First-principles data

r2SCAN meta-GGA run on LaCuIn5 in P4/mmm finished: mean Bader charge on lanthanum atoms = 1.24 e, mean Bader charge on copper atoms = -0.37 e, mean Bader charge on indium atoms = -0.18 e